DFT results

Within r²SCAN, Zr3CoAl3Si2 in P-62m is found to have a shear modulus of 83.7 GPa, a Young's modulus of 208 GPa, a Poisson ratio of 0.24, a density of 5.27 g/cm³, a hydrostatic bulk modulus of 136 GPa and a universal anisotropy index of 0.44.
Within r²SCAN, Co3Pt5 in P4/mmm is found to have a shear modulus of 98.3 GPa, a Young's modulus of 259 GPa, a Poisson ratio of 0.32, a density of 17.3 g/cm³, a hydrostatic bulk modulus of 238 GPa and a universal anisotropy index of 0.83.
Pd16Se7 in I-43m was studied in r²SCAN, where its shear modulus equals 28.2 GPa, its Young's modulus equals 78.7 GPa, its Poisson ratio equals 0.40, its density equals 9.45 g/cm³, its hydrostatic bulk modulus equals 127 GPa and its universal anisotropy index equals 0.04.
Within r²SCAN, Cs3MgH5 in I4/mcm is found to have a shear modulus of 8.5 GPa, a Young's modulus of 20.8 GPa, a Poisson ratio of 0.22, a density of 3.21 g/cm³, a hydrostatic bulk modulus of 12.2 GPa and a universal anisotropy index of 0.15.
YTaRu2 in P4/mmm was studied in r²SCAN, where its shear modulus equals 77.0 GPa, its Young's modulus equals 201 GPa, its Poisson ratio equals 0.31, its density equals 11.1 g/cm³, its hydrostatic bulk modulus equals 174 GPa and its universal anisotropy index equals 0.30.
Within r²SCAN, MoO3 in P63 is found to have a shear modulus of 52.5 GPa, a Young's modulus of 129 GPa, a Poisson ratio of 0.23, a density of 4.89 g/cm³, a hydrostatic bulk modulus of 77.7 GPa and a universal anisotropy index of 0.21. As measured, MoO3 (rhombic, Pnma) has a density of 4.7 g/cm³.
In5P3Te3 in Pmm2 was studied in r2SCAN+rVV10, where its shear modulus equals 23.3 GPa, its Young's modulus equals 59.7 GPa, its Poisson ratio equals 0.28, its density equals 5.31 g/cm³, its hydrostatic bulk modulus equals 46.0 GPa and its universal anisotropy index equals 0.90.
BaZn2GaAl in I4mm was studied in r²SCAN, where its shear modulus equals 34.0 GPa, its Young's modulus equals 84.0 GPa, its Poisson ratio equals 0.24, its density equals 5.43 g/cm³, its hydrostatic bulk modulus equals 52.8 GPa and its universal anisotropy index equals 0.40.